Simulation summary

formula & symmetry & system & functional & remark & result & measured \\
\hline
trigonal ordered In$_{0.5}$Al$_{0.25}$Ga$_{0.25}$S$_{0.25}$Se$_{0.75}$ & P3m1 & +1.6% uniaxial strain along [1-100] & DFT-LDA & - & mean electron mass 0.10 m_e & - \\
NbSnSe4 & P-3m1 & - & GGA-PBE & - & density of states within about 0.2 eV of the Fermi level 0.378 states/eV per atom & - \\
tetragonal AlBN$_2$ & P$\bar{4}$m2 & +2% biaxial strain in the (100) plane & r2SCAN meta-GGA & - & mean electron mass 0.40 m_e & - \\
orthorhombic AuBiH$_4$ & Cmmm & at 4 GPa & optB88-vdW & doubtful: it relaxed to a cell whose proportions differ from the given one's by over 8% & volume 12 Å³/atom & - \\
Mo & Im-3m & - & DFT-LDA & - & bulk modulus 297 GPa & bulk modulus = 262.6 GPa (bcc, 298 K) \\
cubic perovskite PbSnO3 & Pm-3m & - & revTPSS & doubtful: it includes the strain energy of another functional's geometry & energy of formation -1.4 eV/atom & - \\
monoclinic CuCo$_2$CrO$_4$ & C2/m & +1% biaxial strain in the (001) plane & GGA-PBEsol & - & volume 10 Å³/atom & - \\
orthorhombic ordered PbZr$_{0.5}$Ti$_{0.5}$O$_3$ & Pmm2 & +1% biaxial strain in the (010) plane & GGA-PBE & - & volume 15 Å³/atom & - \\